| Compound | Space group | System | Functional | Remark | Result |
|---|---|---|---|---|---|
| HfTiWVO8 | Pm | - | PBEsol | - | ρ 4.561 g cm⁻³; mean NN distance 1.873 Å; unit-cell parameter a 6.019 Å; lattice parameter b 3.878 Å; unit cell dimension c 9.190 Å; conventional-cell β 90.02 ° |
| NbSSe | - | Br substituting for Se in a sheet, 8.33% Br | PBE | doubtful | electron work function 5.90 eV |